DFT results

Ta4Nb (I4/m) by r²SCAN → resistivity rise at 300 K 0.35 % per K, resistivity at 77 K 3.7 μΩ cm, resistivity of 8nm wire along best of three axes at 300 K 22 μΩ cm, current weighted mean free path at 300 K 2.7 nm, Drude lifetime at 300 K 4.1 fs, electronic thermal conductivity by Wiedemann Franz at 300 K 37 W/(m K)
Ba2BiInSe5 (No. 36), p-type conduction by HSE06+SOC → Seebeck coefficient at 300 K (doping 1e+18 per cm³) 526 μV/K, Seebeck coefficient at 300 K (doping 1e+19 per cm³) 332 μV/K, Seebeck coefficient at 300 K (doping 1e+20 per cm³) 158 μV/K, Seebeck coefficient at 300 K (doping 1e+21 per cm³) 28 μV/K
FeC6H2O4N2·2H2O (P-1) by r2SCAN+rVV10 → vibrational free energy (50 K) 177 meV/atom, vibrational free energy (100 K) 176 meV/atom, vibrational free energy (200 K) 170 meV/atom, vibrational free energy (298 K) 160 meV/atom, vibrational free energy (600 K) 107 meV/atom, vibrational free energy (1000 K) -4 meV/atom
F3IO (No. 19) by r2SCAN and r2SCAN+rVV10 → largest Pockels coefficient 2.43 pm/V, largest n3r 12.3 pm/V, largest n3r over the permittivity along the field 2.09 pm/V